Calculated properties

Q: What does r²SCAN ΔSCF on r²SCAN+rVV10 geometries give for an O atom (bonded to C and Al, and to Zn of the surface) of intact adsorbed AlMe2(OiPr) on bare amorphous InGaZnO4 (coverage 0.86 per nm²) (remark: not checked against measurements; one small patch, and a learned potential made the glass)?
A: The O 1s XPS chemical shift vs. the O atom bonded to C and Al in gas-phase dimethylaluminium isopropoxide (DMAI) is 0.51 eV, the initial-state part of the O 1s shift (relative to O bonded to C and Al in gaseous AlMe2(OiPr)) is 1.88 eV and the final-state (screening) part of the O 1s shift (relative to O bonded to C and Al in gaseous AlMe2(OiPr)) is -1.37 eV.